DFT results

[MACE-MPA-0+D3(BJ) (machine-learned potential)] BaSrZr2O6 (#123), under 3 GPa: cell volume per atom = 14.6 Å³ per atom
[PET-OMat-S (machine-learned potential)] Ba2LaSbO6 (#148), biaxially strained by +2% in the (0001) plane, cell otherwise fixed: strain energy = 10.67 meV atom⁻¹, mean in-plane stress σ∥ (positive = tensile) = 4.905 GPa
[PBE] Ga3AlP3As (#8), +1.5% isotropic strain within the (010) plane: calculated electronic band gap = 1.08 eV
[PET-OMAD-S (machine-learned potential)] ZnCd2 (#140) (remark: without LO-TO splitting): highest optical phonon frequency at Γ = 246 cm^-1